Computed values

orthorhombic ReTb3B7 (space group Cmcm, orthorhombic); DFT-r2SCAN; formation enthalpy: -0.67 eV/atom
orthorhombic Au2RhHf (space group Cmcm, orthorhombic); DFT-r2SCAN; formation enthalpy: -0.61 eV/atom
tetragonal NiMg30CuO32 (space group P4/mmm, tetragonal); r2SCAN+U; formation enthalpy: -2.92 eV/atom
rhombohedral calcium titanium trioxide (space group R-3c, rhombohedral); DFT-r2SCAN; formation enthalpy: -3.43 eV/atom [expt.: CaTiO3 (Pnma): formation enthalpy -1660.6 kJ/mol, or -3.4422 eV/atom (298 K)]
triclinic aluminium thiophosphate (space group P-1, triclinic); r2SCAN+rVV10; formation enthalpy: -0.64 eV/atom
La2SnI2 (space group P-3m1); r2SCAN+rVV10; formation enthalpy: -1.42 eV/atom
Ba2Au7Zn (space group P-4m2); DFT-r2SCAN; formation enthalpy: -0.52 eV/atom
cubic Pd4Ag3YO12 (space group Im-3, cubic); DFT-r2SCAN; formation enthalpy: -0.80 eV/atom